{"formula": "Cu diffusing along the (10-11)[1-210] STGB of hcp Ru", "xc": "RPBE", "remark": "the same calculation in r2SCAN missed its lab check", "relative energy of substitutional Cu, referenced to the most stable Cu state there [eV]": 0.00, "energy of the Cu_Ru–v_Ru pair above the most favourable Cu configuration there [eV]": 1.86}